Calculated properties

substitutional carbon (C_O) near the interface in an amorphous HfO2-on-In2O3 stack, both layers amorphous, in the amorphous In2O3, 6.4 Å away from interface 1; hybrid DFT (HSE06) (remark: one site in one model; one charge is only metastable; includes a wider rearrangement of the stack; a lower state of another sort isn't counted; an unsure charge correction; this method missed its lab check); (+6/+5) charge transition level above the VBM of amorphous In2O3: 4.43 eV